Simulation summary

Crystal & Symmetry & Functional & Result \\
\hline
MgSc3C & Pm-3m & PET-OMAD-S (machine-learned potential) & shear modulus (Hill average) 58.00 GPa; Young's modulus (Hill average) 141.6 GPa; elastic constant C11 171.0 GPa; elastic constant C12 41.38 GPa; elastic constant C44 53.86 GPa; Poisson's ratio (Hill average) 0.221 \\
Zn2SbBr & I-42d & PET-MAD-S 1.6 (machine-learned potential) & shear modulus (Hill average) 14.74 GPa; Young's modulus (Hill average) 38.24 GPa; elastic constant C11 41.88 GPa; elastic constant C12 27.47 GPa; elastic constant C13 22.96 GPa; elastic constant C33 52.52 GPa \\
Sn5Ge3Si2 & R3m & SevenNet-0 (machine-learned potential) & shear modulus (Hill average) 12.85 GPa; Young's modulus (Hill average) 35.27 GPa; elastic constant C11 58.92 GPa; elastic constant C12 35.98 GPa; elastic constant C13 38.60 GPa; elastic constant C33 74.72 GPa \\
Ta2NbPd & P4/mmm & PET-OMat-S (machine-learned potential) & shear modulus (Hill average) 60.12 GPa; Young's modulus (Hill average) 163.2 GPa; elastic constant C11 281.7 GPa; elastic constant C12 139.3 GPa; elastic constant C13 155.2 GPa; elastic constant C33 249.5 GPa \\